Simulation summary

Compound  Symmetry  System  Functional  Remark  Result
sapphire (aluminium oxide)  -  Zr(Al) defect, charge -1, spin 1, about C3 symmetry, nucleus: O with 4 Al at 1.84 to 2.00 Å, 3.2 Å from the atom with the most spin, mean of 3 alike  HSE06  -  isotropic part of the ¹⁷O hyperfine tensor -6.04 MHz; anisotropic part b of the ¹⁷O hyperfine interaction (A∥ = a_iso + 2b) -0.76 MHz; ¹⁷O quadrupolar coupling constant C_Q 2.23 MHz; EFG asymmetry parameter η 0.45; spin-up minus spin-down electron count in the atom's Voronoi cell 0.022 electrons; s-orbital spin population in the atom's PAW sphere 0.001 electrons
monoclinic hafnium dioxide  P21/c, #14  Y(Hf)-V(O) complex, charge 0, spin 1/2, on the O site with 3 Hf at a mean 2.08 Å, about C1 symmetry, nucleus: O with 3 Hf at 2.05 to 2.11 Å, 2.11 Å from the atom with the most spin  r²SCAN on HSE06 geometries  in a test radical the isotropic part was over 25% off the all-electron value  isotropic part of the ¹⁷O hyperfine tensor -8.39 MHz; anisotropic part b of the ¹⁷O hyperfine interaction (A∥ = a_iso + 2b) -3.52 MHz